Formula; Symmetry; Functional; Result
Sc4As3P; Pm-3m; PBEsol; "Hill-averaged shear modulus GH 59.44 GPa; Young's modulus (Voigt–Reuss–Hill average) 147.7 GPa; highest zone-center phonon frequency of the computed cell 276.2 cm-1; ΔE_mix vs. Fm-3m ScAs and Fm-3m ScP 8.522 meV per atom; Voigt-Reuss-Hill Poisson ratio ν_VRH 0.243; vL (polycrystal) 6.127 km/s"
TiTaCoAl3; Amm2; MACE-MPA-0 (machine-learned potential); "Hill-averaged shear modulus GH 60.68 GPa; Young's modulus (Voigt–Reuss–Hill average) 160.6 GPa; Voigt-Reuss-Hill Poisson ratio ν_VRH 0.323; vL (polycrystal) 5.830 km/s; speed of sound (shear waves, polycrystal) 2.979 km/s; θD^el 403.6 K"